crystal; space group; system; method; remark; surface energy per unit area [J/m²]; experiment
Ag7Hg4AlSn3MoTe8Se8; P1; (001) surface; r2SCAN+rVV10; -; 0.46; -
Rh5Ge3; R-3m; (01-18) surface; DFT-r2SCAN; -; 1.76; -
Cs2GaAlSe3S; C2/c; (10-2) surface; DFT-r2SCAN; perhaps lowered by a distortion; 0.34; -
ScCuSb; F-43m; (111) surface; DFT-r2SCAN; -; 0.80; -
HfTaPd6; P6_3/mmc; (0001) surface; DFT-r2SCAN; -; 1.76; -
Ta3Sn2C2; P6_3/mmc; (0001) surface; DFT-r2SCAN; -; 0.08; -
CdZnTe2; P-4m2; (112) surface; r2SCAN+rVV10; -; 0.39; -
Ba2ThO4; Pbam; (111) surface; DFT-r2SCAN; -; 0.76; -
MgGa2Al2O7; P2_1/m; (20-1) surface; DFT-r2SCAN; -; 1.48; -
BaLaAlTiO6; F-43m; (100) surface; DFT-r2SCAN; may be polar; 1.42; -
Li4In6Se11; C2; (001) surface; r2SCAN+rVV10; -; 0.60; -
YPdCu4; F-43m; (331) surface; DFT-r2SCAN; -; 1.65; -
Sc3Nb3Os8Sn2; Pm-3m; (321) surface; r2SCAN+rVV10; -; 2.95; -
BaW3N6; P6_3/mcm; (10-14) surface; r2SCAN+rVV10; -; 0.65; -
YNiGa3Ge; I4mm; (001) surface, non-spin-polarized; DFT-r2SCAN; -; 1.00; -
Mg2Cd14TeS15; P4/mmm; (100) surface; DFT-r2SCAN; -; 0.47; -
LaAlN2; P3_121; (01-11) surface; r2SCAN+rVV10; may be polar; 1.97; -
MgGaBO4; Imma; (112) surface; DFT-r2SCAN; perhaps lowered by a distortion; 0.24; -
Fe4Pt3Au; P4/mmm; (111) surface; DFT-r2SCAN; -; 2.04; -
AgMg2InS4; Cm; (001) surface; DFT-r2SCAN; -; 0.51; -
alumina; P-3m1; (0001) surface; r2SCAN+rVV10; -; 0.16; Al2O3 (phase not stated): mean surface energy = 0.905 J/m² (polycrystal)
Zn8Al8BiAs7S8; Cm; (31-1) surface; DFT-r2SCAN; -; 0.59; -
YHfIr2; Fm-3m; (110) surface; DFT-r2SCAN; -; 1.19; -
AgTi3S6; P-31m; (11-22) surface; DFT-r2SCAN; -; 0.46; -